Sr3SnN (space group P-1) by r2SCAN+rVV10 => nearest neighbours (Sr–N) 2.44 Å, nearest neighbours (Sn–Sn) 2.95 Å
ScCuSi (space group Pnma) by r2SCAN => nearest neighbours (Cu–Si) 2.39 Å, nearest neighbours (Sc–Si) 2.78 Å
Rh4IrCu (space group C2/m, #12) by r2SCAN => nearest neighbours (Rh–Cu) 2.66 Å, nearest neighbours (Rh–Rh) 2.66 Å, nearest neighbours (Ir–Cu) 2.67 Å
KBaMnBr5 (space group C2/c) by r2SCAN+U+rVV10 => nearest neighbours (Mn–Br) 2.51 Å, nearest neighbours (Ba–Br) 3.09 Å, nearest neighbours (K–Br) 3.19 Å
AlRhIrO6 (space group P-31c, #163) by r2SCAN => nearest neighbours (Al–O) 1.88 Å, nearest neighbours (Ir–O) 1.95 Å, nearest neighbours (Rh–O) 2.01 Å
Sc2Pt2Sn (space group C2/c, #15) by r2SCAN => nearest neighbours (Pt–Pt) 2.60 Å, nearest neighbours (Pt–Sn) 2.72 Å, nearest neighbours (Sc–Pt) 2.74 Å
RbSnClF2 (space group Cm, #8) by r2SCAN+rVV10 => nearest neighbours (Sn–F) 2.08 Å, nearest neighbours (Sn–Cl) 2.63 Å, nearest neighbours (Rb–F) 2.82 Å
ZrNi2Rh (space group P4/mmm, #123) by r2SCAN => nearest neighbours (Ni–Ni) 2.67 Å, nearest neighbours (Zr–Rh) 2.67 Å
2H-LiNbSe2 (space group P63/mmc) by r2SCAN => nearest neighbours (Nb–Se) 2.62 Å, nearest neighbours (Li–Se) 2.67 Å
TlTcCl4 (space group P-1, #2) by r2SCAN+rVV10 => nearest neighbours (Tc–Tc) 2.17 Å, nearest neighbours (Tc–Cl) 2.31 Å, nearest neighbours (Tl–Cl) 3.12 Å
Ta4Nb3 (space group R-3m) by r2SCAN => nearest neighbours (Nb–Nb) 2.81 Å, nearest neighbours (Ta–Nb) 2.83 Å
LaZnAl11O19 (space group P6_3mc, #186) by r2SCAN => nearest neighbours (Al–O) 1.77 Å, nearest neighbours (Zn–O) 1.92 Å, nearest neighbours (La–O) 2.65 Å
CdSiAsP (space group I212121) by r2SCAN => nearest neighbours (Si–P) 2.27 Å, nearest neighbours (Si–As) 2.35 Å, nearest neighbours (Cd–P) 2.59 Å
PbBOF3 (space group P2_1/c, #14) by r2SCAN+rVV10 => nearest neighbours (B–O) 1.43 Å, nearest neighbours (B–F) 1.44 Å, nearest neighbours (Pb–F) 2.39 Å
Sr3GaAl3 (space group C2/m) by r2SCAN => nearest neighbours (Ga–Al) 2.64 Å, nearest neighbours (Al–Al) 2.77 Å, nearest neighbours (Sr–Ga) 3.30 Å, nearest neighbours (Sr–Al) 3.37 Å
C21H15NO8 (space group P1, #1) by r2SCAN+rVV10 => nearest neighbours (H–O) 1.03 Å, nearest neighbours (H–N) 1.04 Å, nearest neighbours (C–H) 1.08 Å, nearest neighbours (C–O) 1.22 Å, nearest neighbours (C–C) 1.37 Å